Computed values

Crystal & Case & Method & Remark & Result \\
\hline
alpha-Al2O3 & yttrium-carbon pair (Y_Al–C_Al), charge 0, spin 1/2, about C1 symmetry, nucleus: C with 3 O at 1.38 to 1.39 Å, part of the defect and with the most spin & HSE06 & - & isotropic HFCC for ¹³C 395 MHz; ¹³C anisotropic hyperfine parameter b (A∥ = a + 2b) 78.4 MHz; Voronoi atomic spin population ρ 0.662 electrons; local s-channel spin population (PAW-sphere projection) 0.064 electrons; net p-electron spin within the atom's projector augmented-wave sphere 0.388 electrons \\
fragmentation of surface-bound SiH3SiH2 into SiH3 and SiH2 adsorbates on Si-terminated Mo3Si(110) after preadsorption of 5.9 × 10¹⁴ O atoms/cm² & A = 1.35 nm² & harmonic transition-state theory on r²SCAN+rVV10//rev-vdW-DF2 & the same calculation in rev-vdW-DF2 missed its lab check on clean surfaces' barriers; the layer rearranges into a higher form than its reference, and a lower one may exist; an adsorbate has partly split & log10 of the rate constant of the forward reaction in s⁻¹ at 200 °C 8.8; log10 of the rate constant of the forward reaction in s⁻¹ at 300 °C 9.5; log10 of the rate constant of the forward reaction in s⁻¹ at 400 °C 10.0 \\